Compound	Symmetry	Case	Theory	H interstitial migration energy Em (machine learning interatomic potential) [eV]	MLFF-predicted migration energy Em for 3D diffusion of H_i [eV]
C15 LaRu2	-	ion: H, by: interstitial	the learned potential PET-OMat (on structures that it relaxed and DFT didn't)	0.45	0.45
LiLa2Mg3	P4332, #212	ion: H, by: interstitial	the learned potential PET-MAD (on structures that it relaxed and DFT didn't)	0.17	0.17